First-principles data

| compound | space group | case | method | result |
|---|---|---|---|---|
| Bi | - | (11$\bar{2}$0)-cut slab, ~9 Å thick | GGA-PBEsol | lattice constant a 4.675 Å; lattice constant b 7.845 Å; mean distance to the nearest neighbour 3.025 Å; height between the outermost atoms 6.550 Å |
| Sr3Si6N2O12 | P-3 | - | GGA-PBEsol | volume 12.7 Å³ per atom |